DFT results

| crystal | case | method | remark | result |
|---|---|---|---|---|
| a-HfO2 with 6.7 F/nm² | inhibitor layer of butanethiol (bound by BuSH + F* → C4H9S* + HF), 1.19 nm² periodic slab model | optB88-vdW//r2SCAN+rVV10 | r2SCAN+rVV10 missed its lab check on layers' densities and losses; one patch of a glass that a learned potential made; sensitive to the site; the full layer is unfavourable at 200 °C and 100 Pa; the slab has a lower form; this layer may not form | reaction energy per added molecule (from 3.3 to 4.2 per nm²) 0.56 eV; reaction energy per added molecule (from 4.2 to 5 per nm²) 1.16 eV |
| gas-phase ion-pair formation e⁻ + Mn(MeCp)(CO)3 → Mn(CO)3⁺ + MeCp⁻ + e⁻ | - | ωB97M-V//ωB97X-D3(BJ) | not checked against measurements; the double hybrid and the other functionals disagree | thermochemical threshold energy at 0 K 9.28 eV |
| gaseous SiMe3(CH2tBu) | name: trimethyl(neopentyl)silane | binary-encounter-Bethe (BEB) theory on Hartree-Fock orbitals with an ωB97M-V threshold | not checked against measurements | electron-impact ionization rate coefficient (Maxwellian electrons, kT = 2 eV) 3.8e-16 m³/s; electron-impact ionization rate coefficient (Maxwellian electrons, kT = 3 eV) 3.7e-15 m³/s; electron-impact ionization rate coefficient (Maxwellian electrons, kT = 5 eV) 2.8e-14 m³/s; electron-impact ionization rate coefficient (Maxwellian electrons, kT = 10 eV) 1.6e-13 m³/s |
| low-density amorphous form of SiO2 | one HF molecule, energetically preferred site in one glass model, centered 2.54 Å from the nearest atom of the unperturbed network, closest approach H–O at 1.64 Å | PBE0-D3(BJ) on r2SCAN+rVV10 geometries | not checked against measurements; the glass is a bond-switching model | solution energy (from the free gas, negative if bound) -0.41 eV |
| otherwise bare Y2O3(111) slab in the bixbyite structure carrying 9.3 adsorbed HF per nm² | reaction HF(g) → HF(surface, split or whole), in-plane supercell area: 1.94 nm2 | RPBE//r2SCAN+rVV10 | not checked against measurements; a rebuilt layer, which a real surface needn't reach | mean reaction energy (from zero up to this coverage) -1.44 eV; mean reaction energy (from 6.2 per nm² up to this coverage) -0.94 eV |
| β-trisilicon tetranitride | boron dopant on a silicon site paired with a carbon dopant on a nitrogen site, ground-state structure at each charge state q | HSE06 hybrid DFT | not checked against measurements | relaxation volume (charge 0) -5.8 Å³; slope of the formation energy with tensile biaxial strain in the (001) plane (charge 0) -51 meV/%; slope of the formation energy with tensile strain under uniaxial stress along [100] (charge 0, minimum over orientations) -22 meV/%; slope of the formation energy with tensile strain under uniaxial stress along [100] (charge 0, maximum over orientations) -9 meV/% |
| single gas-phase pair of neutral P and Hg atoms | lowest electronic state found, classical scattering, repulsive part of the potential, Hg projectile on a stationary P target, lab-frame energy | scalar-relativistic r2SCAN | not checked against measurements | nuclear stopping cross section (at 748 eV) 720 eV Å²; nuclear stopping cross section (at 2243 eV) 1360 eV Å²; nuclear stopping cross section (at 7476 eV) 2420 eV Å²; nuclear stopping cross section (at 22429 eV) 3670 eV Å² |
| otherwise H-covered Ge(001)-2×1 | reaction SiH4(g) → SiH3* + H* (dissociative adsorption; SiH3 goes to the Ge atom and H to the Sn atom) at the two atoms of one dimer (bare Ge and bare Sn), 2.56 nm² cell | transition-state theory on HSE06-D3(BJ)//r2SCAN+rVV10 | r2SCAN+rVV10 missed its lab check on barriers | log10 of the rate of crossing the barrier in s⁻¹ (from the gas at 1 Torr, per free site, 300 °C) -6.7; log10 of the rate of crossing the barrier in s⁻¹ (from the gas at 1 Torr, per free site, 400 °C) -5.2; log10 of the rate of crossing the barrier in s⁻¹ (from the gas at 1 Torr, per free site, 500 °C) -4.1; log10 of the rate constant of crossing the barrier in s⁻¹ (from the adsorbed state, 300 °C) -0.7; log10 of the rate constant of crossing the barrier in s⁻¹ (from the adsorbed state, 400 °C) 1.1; log10 of the rate constant of crossing the barrier in s⁻¹ (from the adsorbed state, 500 °C) 2.5 |
| amorphous oxide with a metal composition of In:Ga:Zn = 1:1:2 | O atom (bonded to 1 In, 1 Ga and 1 Zn; 1.58 Å from the defect) at interstitial H (charge +1; as a hydroxyl; nearest metals In at 2.5 Å, Zn at 2.5 Å, In at 2.7 Å, In at 2.7 Å and Zn at 2.7 Å) | HSE06 on r2SCAN geometries | such values missed their lab check; a learned potential made the glass | quadrupole coupling C_Q of ¹⁷O -3.43 MHz |
| *C2H2 → *CHC + *H on C54-TiSi2(111) (Si-terminated) | - | r2SCAN+rVV10//rev-vdW-DF2 | not checked against measurements | reaction energy (each species adsorbed separately) 0.71 eV |
| amorphous InGaZnO4 | O atom (neighbours Ga at 1.81 Å (which has 4 O), Ga at 1.86 Å (4 O), In at 2.23 Å (6 O); 2.62 Å from the defect) at an O vacancy (charge +2; the missing O was bonded to 1 In, 1 Ga and 2 Zn; nearest metals Zn at 1.9 Å, Ga at 2.1 Å, Zn at 2.5 Å, In at 3.0 Å and Ga at 3.1 Å), 1 eV broadening, energy scale calibrated to ZnO's measured peak | r2SCAN with half a core hole | such values missed their lab check; a learned potential made the glass | onset of the O K-edge absorption (where the cross-section reaches 0.25 Mb) 532.26 eV; centroid of the O K-edge absorption (over 528 to 548 eV) 539.09 eV; peak energy of the O K-edge absorption (1st of 3 peaks) 534.3 eV; peak energy of the O K-edge absorption (2nd of 3 peaks) 537.5 eV; peak energy of the O K-edge absorption (3rd of 3 peaks) 541.0 eV |
| single gas-phase pair of neutral O and Nb atoms | ΔE = E_pair − ΣE_atom, lowest electronic state identified | scalar-relativistic r2SCAN | not checked against measurements | interaction energy (1 Å apart) 34.32 eV; interaction energy (1.1 Å apart) 16.56 eV; interaction energy (1.2 Å apart) 5.909 eV; interaction energy (1.3 Å apart) -0.568 eV; interaction energy (1.4 Å apart) -4.404 eV |